Calculated properties

We ran DFT-r2SCAN on Ba2IrNiO6 (space group Fm-3m, cubic) and found that its net spin moment is 0.5 μB per atom.
We ran DFT-PBEsol on CaLa2SiO6 (space group R-3, rhombohedral) and found that its volume is 12 Å³ per atom.